Relaxed structures from a DFT study of Te on Sb's site at the Al core of the 30° Shockley partial in AlSb (F-43m)

They can include metastable forms and reference structures, such as a clean host or a free molecule. Learned potentials proposed many of the starting structures, and made any amorphous part.

The defect in the dipole's cell (Al288Sb287Te, charge +1), relaxed in r2SCAN:
576
Lattice="23.3494 -21.4254 1.0394 22.1577 21.4254 -0.9375 0 0 17.4789" pbc="T T T"
Sb 13.611 10.25 -0.401
Al 16.152 11.134 -0.268
Al 31.292 11.139 -0.329
Sb 18.729 6.685 -0.213
Sb 26.308 6.669 -0.178
Al 21.259 7.563 -0.176
Al 28.821 7.555 -0.236
Sb 21.23 10.238 -0.192
Sb 28.789 10.226 -0.241
Al 23.755 11.122 -0.186
Sb 16.18 13.821 -0.241
Al 18.723 14.696 -0.161
Al 26.274 14.687 -0.18
Sb 23.869 3.106 -0.091
Al 18.8 4.013 -0.139
Al 26.382 3.998 -0.116
Sb 23.756 13.797 -0.147
Sb 18.792 17.374 -0.064
Sb 26.299 17.363 -0.097
Al 23.999 0.435 0.041
Al 16.573 0.457 0.047
Al 21.332 18.283 -0.04
Sb 14.118 -0.488 0.136
Al 14.142 -3.17 0.299
Al 29.267 -3.117 0.258
Sb 31.908 -7.563 0.424
Sb 34.459 -3.916 0.423
Al 11.685 -6.868 0.5
Al 34.439 -6.622 0.528
Sb 11.712 -4.239 0.508
Sb 9.136 -7.632 0.642
Al 6.644 -3.152 0.772
Al 37.013 -3.072 0.915
Sb 6.696 -0.459 0.932
Al 4.248 0.486 1.044
Sb 44.891 -0.46 1.16
Al 42.397 0.457 1.236
Sb 4.609 3.142 1.32
Sb 37.172 -0.409 1.363
Al 7.178 4.011 1.394
Sb 7.238 6.691 1.495
Al 37.57 4.096 1.631
Sb 37.621 6.753 1.659
Al 9.789 7.546 1.702
Sb 12.44 3.073 1.825
Sb 35.068 3.267 1.817
Al 32.583 7.62 1.807
Sb 32.568 10.279 1.831
Al 12.342 11.168 1.761
Sb 14.91 6.683 1.867
Sb 30.092 6.679 1.94
Sb 17.428 10.25 1.931
Sb 10.436 -0.671 1.997
Al 14.968 4.005 1.952
Al 30.153 4.005 2.009
Sb 22.525 6.672 2.017
Al 17.446 7.571 1.957
Al 25.046 7.556 2.008
Sb 25.012 10.229 1.995
Al 19.963 11.129 1.99
Al 27.53 11.113 1.952
Sb 19.977 13.807 2.028
Sb 27.521 13.784 1.987
Al 22.507 14.697 2.047
Sb 32.737 -0.454 2.125
Sb 20.075 3.116 2.068
Sb 27.651 3.107 2.071
Al 22.597 3.999 2.082
Sb 22.559 17.374 2.139
Al 25.084 18.281 2.115
Sb 25.303 -0.458 2.22
Al 20.238 0.448 2.245
Al 27.812 0.437 2.183
Sb 17.731 -0.449 2.292
Al 12.821 0.447 2.253
Sb 20.402 -18.292 2.398
Al 22.925 -17.385 2.358
Sb 22.993 -14.711 2.442
Al 22.991 -6.686 2.449
Sb 22.929 -4.013 2.376
Al 17.878 -3.121 2.404
Al 25.449 -3.128 2.382
Al 17.975 -13.797 2.509
Al 25.522 -13.822 2.452
Sb 17.978 -11.129 2.534
Sb 25.547 -11.145 2.483
Al 28.079 -10.261 2.531
Al 20.496 -10.244 2.484
Sb 20.471 -7.572 2.466
Sb 28.071 -7.583 2.501
Sb 15.377 -4.031 2.499
Sb 30.561 -4.013 2.483
Al 33.084 -3.078 2.538
Al 15.421 -6.705 2.55
Al 30.602 -6.69 2.584
Al 10.4 -3.285 2.62
Al 35.039 0.733 2.628
Sb 33.164 -11.182 2.69
Al 12.935 -10.287 2.676
Sb 12.922 -7.625 2.711
Sb 35.714 -7.559 2.742
Al 7.874 -6.758 2.842
Sb 7.886 -4.094 2.905
Al 38.261 -6.704 2.977
Al 8.161 0.456 3.002
Sb 38.324 -4.022 3.067
Al 40.886 -3.143 3.167
Sb 3.075 -0.461 3.235
Al 0.584 0.461 3.298
Sb 41.145 -0.472 3.395
Al 38.654 0.412 3.501
Sb 8.501 3.082 3.563
Sb 38.803 3.108 3.753
Al 11.078 3.91 3.943
Sb 11.074 6.614 3.916
Al 36.364 7.617 3.865
Al 33.861 4.186 4.014
Sb 33.827 6.822 3.999
Al 13.608 7.551 4.029
Sb 13.611 10.247 3.97
Al 31.308 11.137 4.038
Al 28.831 7.568 4.13
Sb 28.797 10.239 4.127
Al 16.15 11.135 4.106
Sb 16.173 13.82 4.135
Sb 16.255 3.114 4.178
Sb 31.423 3.108 4.179
Al 18.79 4.003 4.234
Sb 18.722 6.678 4.158
Sb 26.318 6.672 4.189
Al 21.253 7.56 4.194
Sb 21.23 10.237 4.176
Al 23.756 11.125 4.184
Sb 23.766 13.803 4.219
Al 18.714 14.697 4.215
Al 26.288 14.695 4.188
Al 31.513 0.414 4.334
Sb 23.874 3.109 4.275
Al 26.384 3.998 4.25
Sb 18.772 17.375 4.313
Sb 26.341 17.376 4.269
Al 21.309 18.281 4.336
Sb 21.537 -0.452 4.417
Sb 29.017 -0.461 4.414
Al 16.408 0.45 4.445
Al 24.041 0.439 4.397
Sb 24.165 -18.288 4.537
Al 19.147 -17.39 4.599
Al 26.703 -17.384 4.552
Sb 26.781 -14.709 4.641
Al 21.734 -13.818 4.635
Sb 24.258 -7.579 4.644
Sb 19.151 -4.017 4.585
Sb 26.728 -4.024 4.59
Al 21.661 -3.123 4.552
Al 29.251 -3.123 4.632
Sb 13.879 -0.47 4.563
Sb 19.215 -14.714 4.674
Al 29.321 -13.825 4.71
Sb 21.751 -11.142 4.666
Sb 29.358 -11.142 4.729
Al 16.721 -10.251 4.731
Al 24.276 -10.254 4.664
Sb 16.698 -7.582 4.719
Al 19.21 -6.688 4.653
Al 26.786 -6.697 4.672
Al 14.099 -3.14 4.674
Sb 14.215 -11.155 4.829
Al 31.898 -10.255 4.849
Sb 31.914 -7.559 4.791
Sb 34.481 -3.91 4.781
Al 11.626 -6.697 4.878
Al 34.447 -6.617 4.89
Sb 11.591 -4 4.892
Sb 9.13 -7.62 5.011
Al 6.709 -3.157 5.136
Sb 6.971 -0.474 5.241
Al 35.11 0.722 5.241
Al 37.06 -3.101 5.254
Al 4.441 0.455 5.374
Sb 44.818 -0.462 5.559
Al 42.325 0.455 5.634
Sb 37.425 -0.473 5.707
Sb 4.638 3.127 5.679
Al 7.195 4.002 5.744
Sb 7.248 6.684 5.852
Al 37.601 4.09 5.956
Sb 37.63 6.748 6.026
Sb 35.115 3.237 6.137
Al 9.795 7.546 6.064
Al 12.342 11.17 6.129
Sb 12.399 3.047 6.218
Sb 14.898 6.664 6.242
Al 32.577 7.63 6.211
Sb 32.565 10.287 6.217
Al 14.945 3.98 6.331
Al 30.143 4.011 6.344
Sb 30.087 6.685 6.31
Al 17.437 7.558 6.328
Sb 17.425 10.239 6.3
Al 27.53 11.108 6.323
Sb 20.082 3.116 6.435
Sb 27.642 3.108 6.442
Sb 22.528 6.672 6.384
Al 25.048 7.555 6.373
Sb 25.011 10.227 6.364
Al 19.961 11.122 6.358
Sb 19.982 13.8 6.392
Sb 27.516 13.778 6.362
Al 22.511 14.695 6.412
Sb 32.958 -0.392 6.474
Al 22.603 3.999 6.45
Sb 22.569 17.373 6.496
Al 25.093 18.286 6.47
Sb 17.761 -0.455 6.593
Sb 25.271 -0.462 6.613
Al 20.261 0.447 6.577
Al 27.769 0.436 6.585
Al 22.91 -17.385 6.732
Sb 20.385 -18.293 6.769
Sb 22.988 -14.71 6.813
Al 25.515 -13.813 6.824
Sb 20.469 -7.572 6.843
Al 22.989 -6.688 6.824
Sb 15.38 -4.037 6.84
Sb 22.925 -4.016 6.753
Sb 30.586 -3.991 6.845
Al 17.88 -3.126 6.758
Al 25.444 -3.13 6.756
Al 12.665 0.428 6.805
Al 17.98 -13.797 6.874
Sb 17.98 -11.128 6.908
Sb 25.547 -11.137 6.852
Al 28.081 -10.252 6.903
Al 20.496 -10.244 6.857
Sb 28.08 -7.572 6.87
Al 15.426 -6.71 6.905
Al 30.615 -6.674 6.948
Al 33.114 -3.042 6.883
Al 12.934 -10.291 7.013
Sb 12.925 -7.631 7.006
Sb 33.166 -11.182 7.057
Sb 35.71 -7.556 7.111
Al 7.868 -6.769 7.221
Al 10.374 -3.281 7.194
Sb 7.864 -4.109 7.312
Al 38.256 -6.703 7.356
Sb 38.31 -4.019 7.457
Al 40.869 -3.136 7.547
Sb 3.121 -0.454 7.53
Al 0.624 0.461 7.615
Al 8.001 0.484 7.556
Sb 10.369 -0.664 7.809
Sb 41.061 -0.459 7.817
Al 38.564 0.483 7.945
Sb 8.462 3.113 7.953
Sb 38.788 3.153 8.132
Al 36.362 7.618 8.229
Al 11.056 3.925 8.325
Al 33.862 4.058 8.349
Sb 11.065 6.625 8.289
Sb 13.611 10.249 8.338
Sb 33.854 6.728 8.358
Al 13.604 7.554 8.399
Al 31.293 11.138 8.412
Sb 16.276 3.114 8.544
Sb 31.388 3.137 8.537
Sb 18.729 6.685 8.527
Al 28.822 7.554 8.503
Sb 21.23 10.237 8.547
Sb 28.789 10.225 8.499
Al 16.153 11.128 8.475
Sb 16.184 13.813 8.5
Al 31.603 0.478 8.615
Sb 23.87 3.106 8.649
Al 18.8 4.012 8.6
Al 26.383 3.997 8.623
Sb 26.308 6.669 8.562
Al 21.259 7.563 8.562
Al 23.755 11.122 8.553
Sb 23.756 13.797 8.591
Al 18.726 14.693 8.58
Al 26.274 14.687 8.559
Sb 26.299 17.363 8.642
Sb 29.1 -0.451 8.749
Sb 18.797 17.371 8.667
Al 21.336 18.282 8.7
Sb 21.489 -0.452 8.799
Al 24.001 0.435 8.781
Al 16.573 0.457 8.786
Sb 24.174 -18.289 8.897
Al 26.713 -17.387 8.908
Al 21.646 -3.122 8.924
Sb 14.118 -0.488 8.875
Al 19.148 -17.386 8.974
Sb 19.214 -14.711 9.046
Sb 26.785 -14.711 9
Al 21.734 -13.817 9.006
Sb 21.755 -11.141 9.037
Al 24.279 -10.251 9.035
Sb 24.265 -7.576 9.013
Al 19.196 -6.687 9.025
Al 26.793 -6.69 9.04
Sb 19.133 -4.013 8.958
Sb 26.74 -4.015 8.957
Al 14.142 -3.17 9.039
Al 29.267 -3.117 8.992
Al 29.327 -13.835 9.072
Sb 29.36 -11.15 9.096
Al 16.708 -10.252 9.101
Sb 16.681 -7.58 9.093
Sb 34.459 -3.913 9.15
Sb 14.192 -11.138 9.199
Al 31.898 -10.259 9.217
Sb 31.909 -7.562 9.16
Al 11.685 -6.869 9.24
Sb 11.712 -4.239 9.247
Al 34.44 -6.62 9.259
Sb 9.136 -7.633 9.382
Al 6.644 -3.152 9.511
Al 37.018 -3.083 9.63
Sb 6.696 -0.459 9.671
Al 4.249 0.486 9.783
Sb 44.897 -0.462 9.908
Al 42.401 0.453 9.965
Sb 37.19 -0.417 10.089
Sb 4.609 3.143 10.059
Al 7.178 4.011 10.133
Sb 7.238 6.691 10.234
Al 37.575 4.083 10.347
Sb 37.621 6.742 10.397
Al 9.79 7.547 10.441
Al 32.584 7.617 10.547
Al 12.343 11.167 10.499
Sb 12.44 3.073 10.565
Sb 35.071 3.26 10.554
Sb 14.911 6.682 10.606
Sb 32.568 10.277 10.573
Sb 10.436 -0.671 10.734
Al 14.968 4.004 10.691
Al 30.156 4.005 10.746
Sb 30.093 6.679 10.681
Al 17.447 7.567 10.698
Al 25.045 7.556 10.747
Sb 17.43 10.246 10.673
Sb 25.012 10.229 10.735
Al 19.965 11.126 10.73
Al 27.53 11.113 10.691
Sb 27.521 13.784 10.726
Sb 20.075 3.115 10.808
Sb 27.652 3.108 10.812
Al 22.597 3.999 10.821
Sb 22.525 6.672 10.756
Sb 19.981 13.804 10.767
Al 22.51 14.696 10.787
Sb 32.74 -0.447 10.864
Al 27.813 0.437 10.923
Sb 22.563 17.373 10.878
Al 25.087 18.281 10.855
Sb 25.304 -0.458 10.961
Sb 17.731 -0.45 11.032
Al 12.821 0.446 10.992
Al 20.237 0.447 10.984
Sb 20.402 -18.296 11.132
Al 22.925 -17.387 11.097
Sb 22.929 -4.014 11.116
Al 17.877 -3.122 11.144
Al 25.45 -3.128 11.121
Sb 22.993 -14.713 11.18
Al 17.974 -13.801 11.243
Al 25.522 -13.822 11.191
Sb 25.547 -11.145 11.222
Al 20.495 -10.246 11.223
Sb 20.471 -7.574 11.206
Sb 28.072 -7.581 11.241
Al 22.991 -6.687 11.189
Sb 15.377 -4.031 11.239
Sb 30.562 -4.011 11.221
Sb 17.977 -11.133 11.273
Al 28.08 -10.26 11.27
Al 15.42 -6.706 11.29
Al 30.604 -6.689 11.32
Al 33.083 -3.073 11.257
Al 35.062 0.715 11.326
Sb 33.165 -11.18 11.429
Al 12.935 -10.288 11.415
Al 10.4 -3.285 11.358
Sb 12.921 -7.626 11.45
Sb 35.715 -7.557 11.477
Al 7.874 -6.758 11.581
Sb 7.886 -4.094 11.644
Al 38.265 -6.715 11.716
Al 8.162 0.456 11.74
Sb 38.339 -4.022 11.785
Al 40.906 -3.155 11.904
Sb 3.081 -0.462 11.976
Al 0.591 0.461 12.039
Sb 41.16 -0.483 12.146
Al 38.691 0.435 12.158
Sb 8.501 3.082 12.302
Sb 38.8 3.111 12.494
Al 36.365 7.614 12.599
Al 11.079 3.91 12.683
Sb 11.075 6.615 12.655
Sb 33.829 6.816 12.741
Sb 13.611 10.248 12.71
Al 33.865 4.179 12.75
Al 13.609 7.551 12.768
Al 16.151 11.132 12.846
Al 31.307 11.138 12.777
Sb 16.255 3.113 12.917
Sb 31.425 3.108 12.921
Sb 18.723 6.676 12.898
Sb 26.317 6.672 12.929
Al 21.254 7.559 12.934
Al 28.829 7.568 12.869
Sb 21.231 10.236 12.916
Sb 28.796 10.239 12.866
Al 23.757 11.124 12.923
Sb 16.176 13.82 12.876
Al 26.29 14.695 12.928
Sb 23.873 3.109 13.015
Al 18.79 4.001 12.974
Al 26.383 3.999 12.989
Sb 23.768 13.802 12.96
Al 18.719 14.691 12.955
Sb 26.343 17.375 13.009
Al 24.039 0.439 13.137
Al 31.515 0.413 13.074
Sb 18.78 17.37 13.056
Al 21.317 18.279 13.077
Sb 21.536 -0.453 13.157
Sb 29.02 -0.461 13.156
Al 16.407 0.449 13.184
Sb 24.168 -18.287 13.276
Al 19.156 -17.395 13.335
Al 26.706 -17.383 13.291
Sb 19.15 -4.018 13.325
Sb 26.729 -4.023 13.33
Al 21.66 -3.124 13.292
Sb 13.878 -0.47 13.302
Sb 19.213 -14.718 13.412
Sb 26.783 -14.707 13.38
Al 21.734 -13.82 13.373
Al 29.323 -13.823 13.449
Sb 21.75 -11.144 13.405
Al 24.275 -10.254 13.403
Sb 24.258 -7.579 13.383
Al 19.209 -6.69 13.392
Al 26.787 -6.697 13.411
Al 14.099 -3.14 13.413
Al 29.253 -3.123 13.371
Sb 29.361 -11.139 13.468
Al 16.72 -10.253 13.469
Sb 16.698 -7.584 13.459
Sb 31.916 -7.554 13.53
Sb 34.466 -3.904 13.519
Sb 14.214 -11.158 13.567
Al 31.902 -10.253 13.588
Al 11.625 -6.696 13.617
Al 34.453 -6.625 13.629
Sb 11.591 -3.999 13.631
Sb 9.13 -7.619 13.751
Al 6.711 -3.157 13.876
Al 35.068 0.742 13.94
Al 37.056 -3.201 13.979
Sb 6.975 -0.474 13.981
Al 4.447 0.455 14.115
Sb 44.824 -0.463 14.3
Te 37.454 -0.472 14.441
Al 42.337 0.467 14.376
Sb 4.64 3.128 14.418
Al 7.198 4.003 14.483
Sb 7.249 6.686 14.592
Al 37.6 4.097 14.695
Sb 37.629 6.752 14.765
Al 9.796 7.547 14.803
Sb 35.121 3.232 14.886
Al 32.575 7.631 14.949
Al 12.343 11.169 14.869
Sb 12.399 3.047 14.958
Sb 14.898 6.664 14.981
Sb 30.085 6.685 15.049
Sb 17.426 10.239 15.04
Sb 32.565 10.287 14.955
Al 14.945 3.98 15.07
Al 30.142 4.011 15.084
Sb 22.527 6.672 15.124
Al 17.437 7.558 15.068
Al 25.048 7.555 15.113
Sb 25.011 10.227 15.104
Al 19.962 11.121 15.098
Al 27.529 11.109 15.063
Sb 19.984 13.799 15.134
Sb 27.516 13.779 15.102
Sb 32.969 -0.4 15.22
Sb 20.081 3.116 15.175
Sb 27.641 3.109 15.181
Al 22.602 3.999 15.19
Al 22.512 14.695 15.152
Sb 22.571 17.372 15.238
Al 25.095 18.286 15.21
Sb 17.76 -0.455 15.333
Al 20.26 0.447 15.316
Al 27.767 0.438 15.326
Sb 25.27 -0.462 15.352
Sb 20.39 -18.286 15.51
Al 22.919 -17.382 15.471
Sb 22.924 -4.016 15.492
Al 17.88 -3.126 15.498
Al 25.444 -3.131 15.495
Al 12.665 0.428 15.545
Sb 22.989 -14.708 15.552
Al 17.982 -13.797 15.612
Al 25.518 -13.812 15.563
Sb 17.979 -11.129 15.647
Sb 25.549 -11.136 15.591
Al 28.083 -10.251 15.642
Al 20.496 -10.245 15.596
Sb 20.468 -7.573 15.582
Sb 28.082 -7.57 15.61
Al 15.426 -6.71 15.644
Al 22.988 -6.689 15.562
Sb 15.38 -4.037 15.579
Sb 30.587 -3.989 15.587
Al 33.117 -3.051 15.643
Al 12.934 -10.29 15.75
Sb 12.924 -7.63 15.744
Al 30.617 -6.674 15.691
Sb 33.167 -11.18 15.797
Sb 35.709 -7.555 15.854
Al 10.374 -3.281 15.934
Al 7.868 -6.768 15.96
Al 38.254 -6.7 16.091
Sb 7.864 -4.108 16.052
Sb 38.308 -4.003 16.211
Al 40.878 -3.141 16.287
Sb 3.124 -0.454 16.268
Al 8.002 0.485 16.297
Al 0.629 0.463 16.355
Sb 10.37 -0.663 16.55
Sb 41.061 -0.459 16.547
Sb 8.463 3.113 16.693
Al 38.599 0.524 16.79
Sb 38.788 3.184 16.88
Sb 11.065 6.626 17.029
Al 36.36 7.622 16.97
Al 11.056 3.926 17.065
Al 33.857 4.061 17.1
Sb 33.852 6.73 17.094
Al 13.604 7.554 17.137
Sb 16.276 3.114 17.284
Sb 31.386 3.136 17.276
Al 31.605 0.477 17.365
Sb 21.488 -0.452 17.538
Sb 29.1 -0.451 17.485
Sb 24.177 -18.287 17.637
Al 26.716 -17.386 17.647
Al 19.161 -17.378 17.717
Sb 26.786 -14.711 17.74
Al 21.737 -13.814 17.747
Sb 19.133 -4.013 17.697
Sb 26.741 -4.014 17.696
Al 21.646 -3.122 17.663
Sb 19.216 -14.704 17.787
Al 29.328 -13.835 17.811
Sb 21.756 -11.139 17.776
Sb 29.359 -11.15 17.836
Al 16.708 -10.251 17.84
Al 24.28 -10.25 17.775
Sb 16.681 -7.58 17.832
Sb 24.266 -7.575 17.752
Al 19.196 -6.686 17.764
Al 26.794 -6.69 17.78
Sb 14.191 -11.135 17.936
Al 31.898 -10.26 17.957
